First-principles data

[LDA] ordered Al₀.₂₅Ga₀.₇₅Te, sheet: ionisation energy = 5.1 eV
[PBE+SOC] rock-salt lead selenide, (001) face, 9.2 Å thick layer: ionisation energy = 4.3 eV
[PBEsol] Si₂CGe in Cm, (010) face, 8.5 Å thick layer: ionisation energy = 5.0 eV
[PBE] Hg₂ZnS₂Se in P3m1, (112̄0) face, 6.2 Å thick layer: ionisation energy = 5.7 eV